DFT results

Crystal & Space group & System & Method & Result \\
\hline
Al3N2P & I-4m2 & Ge substituting for P, 1 in 9 & DFT-HSE06 & calculated gap between filled and empty levels 0.000 eV \\
thortveitite-type scandium pyrogermanate & - & vanadium substitutional on Ge, x_V = 12.5% & HISS & calculated widest gap near the Fermi level 4.301 eV; calculated gap between filled and empty levels 4.301 eV; net spin moment of the cell 1 μB; largest spin moment on one atom 0.800 μB \\
Co1 Ni6 Pd1 & Cmmm & neutral Vac_Co center, supercell size: 32 atoms & DFT-r2SCAN & density of states within about 0.4 eV of the Fermi level 1.067 states/eV per atom; spin polarisation near the Fermi level -73.54 %; net spin moment of the cell 24.33 μB; largest spin moment on one atom 2.011 μB \\
PbSnSSe & Cm & (010) surface, 6.3 Å film & DFT-PBEsol & ionization energy 4.25 eV \\